Simulation summary

amorphous Si3N4 with 4.3 NH2 and 4.3 NH per nm², Al atom (bonded to O and 2 C, and to N of the surface) of intact adsorbed AlMe2(OiPr), coverage 0.86 per nm² by PBEsol ΔSCF on r2SCAN+rVV10 geometries (remark: its lab check passed, but had no case like this; one small patch, and a learned potential made the glass; the surface is metastable, as it has a lower form; its calibration, in a metal, may not carry over) → aluminum 2p3/2 ionisation energy referred to the adsorbate-free surface's vacuum level after calibration against a single measured line 76.74 eV
bare RuAl(110) surface, surface Al atom (bonded to 6 Ru and 4 Al, and to F of the adsorbate; level with the adsorbate-free surface's top heavy atom) beside intact adsorbed BF3, adsorbate coverage of 1.00 per nm² by PBEsol ΔSCF on r2SCAN+rVV10 geometries (remark: its lab check passed, but had no case like this; its calibration, in a metal, may not carry over) → Fermi-referenced Al 2p3/2 XPS binding energy calibrated to a single measured peak 72.34 eV